Simulation summary

Crystal; Space group; Case; Functional; Remark; Specific surface energy [J/m^2]
Sc4Rh2CuZn; R-3m; (10-10) surface, 6.6 Å film; WC; doubtful: it includes the strain energy of another functional's geometry; 1.63
RhPtCu4; P4/mmm; (110) surface, 3.8 Å film; PET-MAD-S 1.6 (machine-learned potential); -; 1.96
PtRh₃(0001) surface; No. 194; 4.4 Å film; r²SCAN; -; 1.92
Ti₂CoGe₂(100) surface; No. 127; 6.1 Å film; SOGGA; doubtful: it includes the strain energy of another functional's geometry; 2.08
ZnAcAsO(100) surface; No. 129; 6.2 Å film; MACE-MPA-0 (machine-learned potential); -; 0.81
GaIr₂W(110) surface; No. 123; 4.0 Å film; DFT-LDA; doubtful: it includes the strain energy of another functional's geometry; 3.19
Co₇Ir(112̄0) surface; No. 166; 3.8 Å film; SevenNet-0 (machine-learned potential); -; 2.58
RhSc₅Mg₄(110) surface; No. 123; 9.2 Å film; AM05; doubtful: it includes the strain energy of another functional's geometry; 1.27
Zr4MnRh3; P4/mmm; (110) surface, 11.4 Å film; r²SCAN; doubtful; 1.48
AuSr₂Sb(110) surface; No. 225; 11.0 Å film; HSE; -; 0.53
Ga₂Zr₂La(100) surface; No. 139; 4.3 Å film; GGA-PBEsol; -; 1.52
Pt₄CoFe₅(110) surface; No. 47; 8.6 Å film; vdW-DF2; doubtful: it includes the strain energy of another functional's geometry; 1.26
Cd₃S₂Se(010) surface; No. 43; 18.8 Å film; HSE; -; 0.35
AlNi₄(001) surface; No. 87; 7.1 Å film; HISS; doubtful: it includes the strain energy of another functional's geometry; 2.36
Ni₂TiSi₂(100) surface; No. 129; 5.4 Å film; GGA-PBEsol; -; 2.20
ZrCuTlSe₃(110) surface; No. 63; 11.0 Å film; MACE-MPA-0 (machine-learned potential); -; 0.32